{"formula": "BMg2N3Zn", "sg": "P63/mmc", "case": "biaxial ε∥ = -2.25%, (0001) plane", "xc": "GLLB-SC", "hole mass (harmonic mean over directions) [m_e]": 0.492}
{"formula": "AgAs2K5", "sg": "R-3m", "case": "lattice fixed to that of Rb5AgAs2", "xc": "LMBJ", "remark": "doubtful", "hole mass (harmonic mean over directions) [m_e]": 1.825}
{"formula": "C2N2Se3", "sg": "Pnma", "xc": "rVV10", "hole mass (harmonic mean over directions) [m_e]": 1.143}
{"formula": "mercury selenide (HgSe)", "sg": "P3221", "case": "+0.8% axial strain in the [1-100] direction", "xc": "GGA-PBEsol", "remark": "doubtful: two programs disagree under PBEsol", "hole mass (harmonic mean over directions) [m_e]": 3.080, "measured": "unstrained HgSe (zinc blende, F-43m): hole mass 0.78 m_e"}
{"formula": "IGZO (InGaZnO4)", "sg": "R3m", "case": "biaxial ε∥ = -3%, (11-20) plane", "xc": "r²SCAN", "remark": "doubtful", "hole mass (harmonic mean over directions) [m_e]": 1.333}
{"formula": "S2SnZn", "sg": "P63mc", "case": "lattice fixed to that of SnZnSe2", "xc": "MVS", "hole mass (harmonic mean over directions) [m_e]": 0.730}
{"formula": "C18H8N4O2", "sg": "C2/m", "case": "at 0.5 GPa", "xc": "SG4", "hole mass (harmonic mean over directions) [m_e]": 1.836}
{"formula": "CsHgScF6", "sg": "P312", "case": "on the lattice of CsHgGaF6", "xc": "GGA-PBEsol", "remark": "doubtful: two programs disagree under PBEsol", "hole mass (harmonic mean over directions) [m_e]": 6.626}
{"formula": "Cs2Ba2PAs", "sg": "P4mm", "xc": "LAK", "remark": "doubtful", "hole mass (harmonic mean over directions) [m_e]": 1.171}
{"formula": "KLi2Na2Rb3Te4", "sg": "Fmm2", "xc": "HSE", "remark": "doubtful", "hole mass (harmonic mean over directions) [m_e]": 0.955}
{"formula": "Mg2PbZn2Te5", "sg": "I-4m2", "case": "on the lattice of Mg2CdZn2Te5", "xc": "GGA-PBEsol", "hole mass (harmonic mean over directions) [m_e]": 0.762}
{"formula": "rhombohedral Ba2BiO6Ta", "xc": "WC", "remark": "doubtful", "hole mass (harmonic mean over directions) [m_e]": 0.410}